First-principles data

When ZrTiSiGe in Pmmm is calculated with PBE, the volume is 17.3 Å^3/atom.
We ran PBEsol on Th3Ge2 (thorium germanide) in #127 (remark: without LO-TO splitting) and found that its ω_max(Γ) is 192 cm^-1.
We ran PBEsol on ordered Hg0.5Mg0.5Se in #156 and found that its mass density is 5.757 g cm⁻³, its nearest-neighbor distance averaged over all atoms is 2.602 Å, its a is 4.292 Å, its c lattice constant is 6.923 Å and its average of the 4 shortest interatomic distances from the Mg site is 2.585 Å.
We ran WC on Ru4RhCoAl6 intermetallic in #99 and found that its D(E) averaged from about 0.4 eV below to about 0.4 eV above E_F is 0.543 states/eV per atom.
We ran PBEsol on La3InSi (lanthanum indium silicide) in #221 and found that its volume is 35.4 Å^3/atom.
When a two-dimensional structure of GeSe is calculated with LAK, the calculated band gap is 1.13 eV.
We ran GFN1-xTB (tight binding) on Ru11Rh intermetallic in #38 (remark: without LO-TO splitting) and found that its ω_max(Γ) is 215 cm^-1.
We ran HSE03 on TiMo2NbO8 in C2/m (remark: not the ground state) and found that its largest local spin magnetic moment μ_spin is 1.122 Bohr magnetons.
We ran mBJ on ordered Mg0.5Zn0.5Se in #8 and found that its calculated direct gap E_g,dir is 3.397 eV.
We ran MS2 on RhPtGa2 intermetallic in #123 (remark: doubtful: it includes the strain energy of another functional's geometry) and found that its formation energy is -0.63 eV/atom.
We ran SCAN on paraelectric LiNbO3 in R-3c (+3% uniaxial strain along [1-100]) (remark: doubtful) and found that its electron band mass is 0.63 m_0.
When MoReS4 (molybdenum rhenium sulfide) in #187 is calculated with LDA, the D(E) averaged from about 0.2 eV below to about 0.2 eV above E_F is 0.526 states/eV per atom.
We ran SevenNet-0 (machine-learned potential) on InGa2BN4 in #8 and found that its volume is 11.1 Å^3/atom.
When Mo2S2SeTe in #156 (+1.5% biaxial strain in the (0001) plane) is calculated with LDA, the E(ε) − E(0) is 6.644 meV atom⁻¹ and the average in-plane normal stress (+ tensile, − compressive) is 3.597 GPa.
We ran PET-OMat-S (machine-learned potential) on MnCoPdNi in Pmmm and found that its modulus of rigidity (Hill average) is 77.03 GPa, its polycrystalline Young's modulus (Hill) is 193.9 GPa, its isotropic Poisson ratio (VRH) is 0.259, its longitudinal sound speed in the polycrystalline material is 5.058 km s⁻¹, its transverse sound velocity v_t of the polycrystalline aggregate is 2.886 km s⁻¹ and its Debye temperature from elastic constants is 411.2 K.
When TiGe3Si2N8 in #6 is calculated with PBEsol, the volume is 11.9 Å^3/atom.